WMo2AlN4 [Cm]
functional: PBE
formation energy: -0.36 eV per atom

AlBNSb [P3m1]
functional: vdW-DF-cx
remark: doubtful: it includes the strain energy of another functional's geometry
formation energy: -0.24 eV per atom

beta-quartz silicon dioxide
functional: LDA
remark: doubtful: it includes the strain energy of another functional's geometry
formation energy: -3.03 eV per atom
measured: SiO2 (low-temperature quartz, P3121): formation enthalpy -911.5 kJ/mol (298 K)

o-zirconium ruthenium phosphide
functional: PET-MAD-S 1.6 (machine-learned potential)
formation energy: -1.24 eV per atom